Simulation summary

- CaSi$_{2}$ [No. 166]: DFT (r2SCAN) (remark: not checked against measurements) energy of formation of a Schottky defect per formula unit in the dilute limit 2.96 eV, antisite pair formation energy (non-interacting defects) 5.96 eV, Ca Frenkel pair formation energy for well-separated defects 4.95 eV, Si Frenkel pair formation energy for well-separated defects 3.40 eV
- thermal ALD Ru on Ru(0001), pulse sequence RuCl₄ → O₂ → NH₃, doses: 10 Pa for 2 s then 100 Pa for 10 s then 100 Pa for 10 s, with 5 s purges: a mean-field microkinetic model on optB88-vdW//rev-vdW-DF2 (worse than guessing on published processes) (remark: this model missed its lab check; no growth of Ru, with solid RuO2 favoured; that may be false, as this functional puts deposition too far uphill) net Ru deposition per ALD cycle at 100 °C 0.00 atoms/nm², net Ru deposition per ALD cycle at 200 °C 0.00 atoms/nm², net Ru deposition per ALD cycle at 300 °C 0.00 atoms/nm²
- fluorinated monoclinic HfO$_{2}$($\bar{1}$11) surface with 18.3 F atoms per nm², one impact of a neutral 15 eV Ar atom, incident along the normal, aimed at a point 0.1 Å from the highest atom, which is F, on a line that passes 0.08 Å from F 1.8 Å above the top and 0.69 Å from Hf at the top, slab at 0 K, at the moment of the greatest force on the projectile: r²SCAN molecular dynamics (remark: one trajectory, not a mean) force acting on the projectile 20.6 eV/Å, separation between the projectile and its nearest F neighbour 1.67 Å, depth of the projectile relative to the highest host atom (positive below, negative above) -3.11 Å
- Si, (C$_{\mathrm{Si}}$ + N$_{\mathrm{i}}$) complex, charge 0, C1 symmetry, atom: the defect's C, with 4 Si as neighbours: DFT (r2SCAN) largest principal self-force constant with all other atoms frozen 17.2 eV/Å², on-site IFC (intermediate axis, other atoms fixed) 13.9 eV/Å², on-site force constant along the softest direction (all other atoms fixed) 12.9 eV/Å²
- elementary step SiClI$_{2}$* + * → SiClI* + I* on CoSi$_{2}$(111) with Si termination: optB88-vdW//rev-vdW-DF2 (remark: not checked against measurements) Δ$_{r}$E for separately adsorbed species -0.35 eV
- sinoite (Si$_{2}$ON$_{2}$), As$_{\mathrm{N}}$ center: DFT (r2SCAN) number of unpaired electrons in the +2 charge state 0.0, number of unpaired electrons in the +1 charge state 1, number of unpaired electrons in the 0 charge state 0.0, number of unpaired electrons in the -2 charge state 0.0, local magnetic moment on the As atom in charge state +1, within its PAW sphere 0.35 μ_B
- 4-layer stack of H-MoTe2 in AbA CaC AbA BaB stacking, sites lettered from the bottom, anions in capitals: DFT (LDA) (remark: not checked against measurements; the LDA lacks long-range dispersion) interlayer binding energy per van der Waals gap 14.26 meV/Å²
- reactant complex of the gas-phase protolysis Rh(acac)3 + HCl → Rh(acac)2Cl + Hacac, singlet; Hacac: acetylacetone (enol), acac: acetylacetonate: ωB97X-D3(BJ) Rh–O distance (bond broken in the reaction) 2.00 Å, Rh–O Mayer BO (bond cleaved in the reaction) 1.00, H–Cl distance (bond broken in the reaction) 1.31 Å, H–Cl Mayer BO (bond cleaved in the reaction) 0.91, Rh-Cl bond distance (bond that forms during the reaction) 4.41 Å, Mayer bond index of the Rh-Cl bond that the reaction creates 0.00
- benzene adsorbed on bare Rh(111), coverage 1.01 per nm², intact: vdW-DF2 shortest C-Rh bond length between adsorbate and surface 2.30 Å
- amorphous In-Ga-Zn oxide (In:Ga:Zn = 10:1:1), O atom (bonded to 2 In and 1 Ga; 2.78 Å from the defect) at an O vacancy holding two H (charge +2; as one H on metal and a hydroxyl; the missing O was bonded to 3 In; nearest metals In at 1.8 Å, In at 2.3 Å, In at 2.3 Å, In at 3.2 Å and In at 3.6 Å): DFT (r2SCAN) (remark: such values missed their lab check; a learned potential made the glass) NQCC C_Q for ¹⁷O 5.71 MHz, asymmetry η$_{Q}$ of the quadrupole coupling tensor 0.56
- TiN: rev-vdW-DF2 nearest-neighbor N-N distance 2.991 Å, minimum N-Ti distance 2.115 Å, nearest-neighbor Ti-Ti distance 2.991 Å
- polar orthorhombic (Pca21) Hf0.5Zr0.5O2 with Ce on 6.25% of the cation sites, (111) film at 0% biaxial strain, one quasi-random Hf15Zr15Ce2O64 cell, single domain, axis 1 the long one and 3 along the polarization as counted from fluorite: r²SCAN+rVV10 (remark: not checked against measurements) stress-form piezoelectric constant (e33) -1.56 C/m², stress-form piezoelectric constant (e31) -1.56 C/m², stress-form piezoelectric constant (e32) -1.64 C/m², stress-form piezoelectric constant (e15) -0.20 C/m², stress-form piezoelectric constant (e24) 0.69 C/m²
- potassium–technetium neutral-atom pair in isolation, lowest electronic state found, relative to the separate atoms: scalar-relativistic Hartree-Fock (remark: not checked against measurements) pair potential V(r) at r = 0.25 Å 8698.4 eV, pair potential V(r) at r = 0.3 Å 5773.1 eV, pair potential V(r) at r = 0.35 Å 3996.3 eV, pair potential V(r) at r = 0.4 Å 2768.3 eV, pair potential V(r) at r = 0.45 Å 1985.5 eV, pair potential V(r) at r = 0.5 Å 1466.5 eV
- Si–O bond cleavage by H2O in the hafnium silicate cluster Si(OH)$_{3}$-OHf(OH)$_{3}$ in aqueous solution, 3 further explicit waters, in pure water, associative path: r²SCAN-D4/SMD//B3LYP-D4 (remark: this method missed its lab check; includes the metal's uptake of water; the metal may hold too few waters; forms with a further bridge, which can be much lower, were left out) ΔG$_{RC}$ relative to isolated reactants (T = 25 °C) -53.4 kJ mol⁻¹, free energy of TS1 (Si–O formation with H transfer) relative to the isolated reactants at 25 °C 16.9 kJ mol⁻¹, ΔG(separated reactants → intermediate adduct) at 25 °C -3.0 kJ mol⁻¹, Gibbs free energy change ΔG on going from the separated reactants to the second TS (Si–O scission) at 25 °C 9.0 kJ mol⁻¹, G(product complex) − G(separated reactants) at 25 °C -28.2 kJ mol⁻¹
- clean Ge(100)-p(2×2) with asymmetric dimers, etch step XeF2(g) → 2 F (each on 1 Ge) + Xe (near the surface, with no covalent bond to it) (XeF2 breaking its Xe-F bond), 1.28 nm² cell: r²SCAN+rVV10 (remark: not checked against measurements) relative energy of the product (separated reactants = 0) -6.14 eV
- wurtzite AlN containing 25 at.% antimony relative to total cations, stress-free, one quasi-random Al36Sb12N48 cell, single domain: DFT-PBEsol (remark: not checked against measurements) stress-form piezoelectric constant (e33) 0.17 C/m², stress-form piezoelectric constant (e31) 0.24 C/m², stress-form piezoelectric constant (e15) -0.21 C/m², effective e$_{31}$ of a clamped film 0.18 C/m²
- gas-phase reaction In(iPr-amd) → In + iPr-amd, iPr-amd: N,N'-diisopropylacetamidinato: r²SCAN-D4//PBE0-D3(BJ) (remark: not checked against measurements; spin-orbit coupling is treated only roughly) bond dissociation enthalpy, ΔH_298 306.2 kJ mol⁻¹
- amorphous Si3N4 with 4.3 NH2 and 4.3 NH per nm², reaction Ru(tmm)(CO)3 → Ru(tmm)(CO)2* + CO (Ru(tmm)(CO)3 = tricarbonyl(trimethylenemethane)ruthenium) at a full inhibitor layer of benzoic acid (bound by PhCOOH + NH2* → C7H5O2* + NH3; 4.3 per nm²), 1.16 nm² cell: r²SCAN+rVV10 (remark: not checked against measurements; from a constrained structure, not a true saddle; its edge-sharing tetrahedra may be unusually reactive; one patch of a glass that a learned potential made; the slab has a lower form) energy of the transition state with respect to the separated reactants 4.57 eV, barrier height measured from the adsorbed state 5.06 eV, ΔE$_{TS}$ = E$_{TS}$(with inhibitor) − E$_{TS}$(without inhibitor), best site on each surface 3.65 eV
- the gas-phase reaction Se(OtBu)2 + NH3 → Se(NH2)(OtBu) + tBuOH: PBE0-D3(BJ) (remark: not checked against measurements) 298 K reaction enthalpy -6.6 kJ mol⁻¹, entropy change of the reaction at 298 K and 1 bar 39 J/(mol K)
- aqueous Ge–H oxidation of GeF$_{3}$-H with H$_{2}$O$_{2}$ as the oxidant, 3 further explicit waters, etchant at 1 mol/L, multistep oxidation: ωB97M-V/SMD//B3LYP-D4 (remark: this method missed its lab check; probably too high, as this functional overestimates saddles with a long O-O bond; ωB97M-V's barriers for Ge and SiGe are far above those from measured etch rates) Gibbs free energy barrier at 25 °C (largest rise from the reactants or any preceding minimum) 109.7 kJ mol⁻¹, log₁₀(k$_{TST}$/s⁻¹) per bond (25 °C, [etchant] = 1 M) -6.4, decimal logarithm of the second-order Eyring rate coefficient per bond in dm³ mol⁻¹ s⁻¹ at 25 °C and infinite dilution -6.4
- perovskite KNbO3, (001) film at -2% biaxial strain, space group P4mm, pseudocubic axes a ≤ b, single domain at 0 K and fixed strain: DFT-PBEsol (remark: the same calculation in r2SCAN+rVV10 missed its lab check; the cell is polar, so this may be a frozen ferroelectric's response) secant permittivity along the film normal between ±1 MV/cm 15.1, induced out-of-plane polarisation at a field of 1 MV/cm, in the stiffer sense 1.25 μC cm⁻², energy stored per unit volume at a through-thickness field of 1 MV/cm of the stiffer polarity 0.62 J/cm³
- the Σ27 (115)[1-10] symmetric tilt grain boundary in fcc Al: DFT (r2SCAN) (remark: this method missed its lab check) grain boundary energy (γ$_{gb}$) 0.567 J m⁻², interfacial excess volume per unit area 0.20 Å
- a-SiO$_{2}$ with a surface fluorine concentration of 4.1 at./nm², etch step (*O)SiF3 + ClF3(g) → *OClF2 + SiF4(g) (ClF3 breaking the last Si-O back bond; once the site has reacted with 1 HF), at the Si that starts bonded to F at 1.56, F at 1.57, F at 1.57 and O at 1.61 Å, whose 1.61 Å bond breaks, 1.45 nm² cell: transition-state theory on rev-vdW-DF2//r²SCAN+rVV10 (remark: r2SCAN+rVV10 missed its lab check on barriers; a lower path may exist; one patch of a glass that a learned potential made; one site of one small amorphous model; the surface is metastable, as it has a lower form) log10(r/s⁻¹) for barrier crossing per vacant site from the gas at 1 Torr and 25 °C -4.7, log10(r/s⁻¹) for barrier crossing per vacant site from the gas at 1 Torr and 250 °C -2.7, log10(r/s⁻¹) for barrier crossing per vacant site from the gas at 1 Torr and 600 °C -1.4, decadic logarithm of the barrier-crossing rate constant in s⁻¹ from the adsorbed state at 25 °C 4.2, decadic logarithm of the barrier-crossing rate constant in s⁻¹ from the adsorbed state at 250 °C 7.0
- rock salt Al0.67Sc0.33N with Zn on 6.25% of the cation sites and compensating vacancies on 2.08% of the N sites, stress-free, one quasi-random Al29Sc16Zn3N47 cell: r²SCAN+rVV10 (remark: not checked against measurements) a 4.232 Å
- a-InZnO (In:Zn = 1:3), In atom (bonded to 5 O and 1 H; to 6 O without the defect; 1.96 Å from the defect) at an O vacancy holding two H (charge 0; as two H on metals; the missing O was bonded to 1 In and 3 Zn; nearest metals Zn at 2.1 Å, Zn at 2.1 Å, Zn at 2.3 Å, In at 2.3 Å and Zn at 3.2 Å): DFT (r2SCAN) (remark: such values missed their lab check, which had only other elements; a learned potential made the glass) quadrupole coupling constant C_Q of ¹¹⁵In 135 MHz, asymmetry η$_{Q}$ of the quadrupole coupling tensor 0.78
- gaseous TeH(NCO)⁻, doublet, anion of: hydrido(isocyanato)tellurium: ωB97X-D3(BJ) interatomic distance d(Te-H) 1.648 Å, interatomic distance d(Te-N) 2.637 Å, angle between the Te–H and Te–N bonds 79 degrees
- gaseous ZnCl(Me-amd), name: chloro(N,N'-dimethylacetamidinato)zinc: B2GP-PLYP-D3(BJ)//ωB97X-D3(BJ) (remark: not checked against measurements) vertical ionization energy 8.11 eV, adiabatic ionization potential 7.90 eV, EA_adiab 0.07 eV, vertical detachment energy of the anion 1.25 eV
- Hf(OMe)4 adsorbed on bare W(110), coverage 0.88 per nm², intact: r²SCAN+rVV10 adsorbate net charge from Bader analysis -0.48 e, ΔΦ$_{ads}$ -1.31 eV
- gas-phase reaction InH3(CO) → InH3 + CO: PBE0-D3(BJ) (remark: this method missed its lab check) bond dissociation enthalpy, ΔH_298 25.8 kJ mol⁻¹, entropy change of the reaction at 298 K and 1 bar 109 J/(mol K)
- one Pd atom on a freestanding ML h-BN membrane with a double-vacancy (DV) defect, where it lands: r²SCAN+rVV10 (remark: this method missed its lab check) distance of the atom from the monolayer mid-plane 0.78 Å
- amorphous InGaZnO4, O atom (bonded to 1 In, 1 Ga and 1 Zn; 3.60 Å from the defect) at an O vacancy (charge +2; the missing O was bonded to 1 In, 1 Ga and 1 Zn; nearest metals Ga at 2.1 Å, Zn at 2.1 Å, In at 2.5 Å, Ga at 3.0 Å and Zn at 3.4 Å): DFT (r2SCAN) (remark: such values missed their lab check; a learned potential made the glass) NQCC C_Q for ¹⁷O 5.53 MHz, asymmetry η$_{Q}$ of the quadrupole coupling tensor 0.59
- substitutional silicon at the Hf site in the 180° polarization domain wall lying on (010) in Pca2_1 HfO$_{2}$, with the tetragonal pattern reversed and the polar layers in register, which is locally Pbca, charge 0, defect at (0, 0, 0) of the non-polar parent's cell, one defect per 106 Å² of wall: PBEsol on r²SCAN+rVV10 geometries (remark: not checked against measurements) defect–domain-wall binding energy (positive = attractive) 0.007 eV, absolute domain-to-domain energy difference of the defect 0.001 eV